Th₂ScB₆C₃ (P6/mmm) by r²SCAN → mean Bader charge on thorium atoms 2.10 e, mean Bader charge on scandium atoms 1.63 e, mean Bader charge on boron atoms 0.24 e, mean Bader charge on carbon atoms -2.42 e
La₃RhGa (C2/m) by r²SCAN → mean Bader charge on lanthanum atoms 1.00 e, mean Bader charge on rhodium atoms -1.62 e, mean Bader charge on gallium atoms -1.38 e
Y₃Ni₄P₄ (Immm) by r²SCAN → mean Bader charge on yttrium atoms 1.74 e, mean Bader charge on nickel atoms -0.29 e, mean Bader charge on phosphorus atoms -1.02 e
BaSrAg (C2/m) by r²SCAN → mean Bader charge on barium atoms 0.91 e, mean Bader charge on strontium atoms 0.73 e, mean Bader charge on silver atoms -1.65 e
Sc₂Rh₃Al (P4/mmm) by r²SCAN → mean Bader charge on scandium atoms 1.57 e, mean Bader charge on rhodium atoms -1.65 e, mean Bader charge on aluminum atoms 1.82 e
ThCr₄Al₈ (I4/mmm) by r²SCAN → mean Bader charge on thorium atoms 1.45 e, mean Bader charge on chromium atoms -0.45 e, mean Bader charge on aluminum atoms 0.04 e
vacancy-ordered double perovskite cesium hafnium bromide by r2SCAN+rVV10 → mean Bader charge on cesium atoms 0.86 e, mean Bader charge on hafnium atoms 2.33 e, mean Bader charge on bromine atoms -0.67 e
novgorodovaite (Ca₂(C₂O₄)Cl₂·2H₂O) by r²SCAN → mean Bader charge on calcium atoms 1.66 e, mean Bader charge on hydrogen atoms 0.61 e, mean Bader charge on carbon atoms 1.75 e, mean Bader charge on oxygen atoms -1.29 e, mean Bader charge on chlorine atoms -0.77 e
La₂Pt₄AuSn₃ (P4̄m2) by r²SCAN → mean Bader charge on lanthanum atoms 1.70 e, mean Bader charge on platinum atoms -1.14 e, mean Bader charge on gold atoms -0.48 e, mean Bader charge on tin atoms 0.54 e
CrPd₁₄Bi (P4/mmm) by r²SCAN → mean Bader charge on chromium atoms 1.03 e, mean Bader charge on palladium atoms -0.13 e, mean Bader charge on bismuth atoms 0.76 e
Sr2Tc2Si2C (C2/m) by r²SCAN → mean Bader charge on strontium atoms 1.40 e, mean Bader charge on technetium atoms -0.30 e, mean Bader charge on silicon atoms -0.49 e, mean Bader charge on carbon atoms -1.21 e
Ba₂Zn₄Ga (P2₁/m) by r²SCAN → mean Bader charge on barium atoms 1.15 e, mean Bader charge on zinc atoms -0.40 e, mean Bader charge on gallium atoms -0.72 e